Crystal	System	Functional	Remark	¹⁷O C_Q [MHz]
In-Ga-Zn oxide (amorphous, 10:1:1 metal atomic ratio)	O atom (bonded to 3 In and 1 Ga; 3.11 Å from the defect) at interstitial H (charge -1; as a hydroxyl; nearest metals In at 2.5 Å, In at 2.6 Å, In at 2.7 Å, In at 2.7 Å and In at 3.0 Å)	HSE06 on r²SCAN geometries	such values missed their lab check; a learned potential made the glass; it may ionize in a larger cell; metals trap two of the electrons, and in HSE06 such forms are almost never as stable as charge +1; includes a lasting rearrangement of the glass	-2.44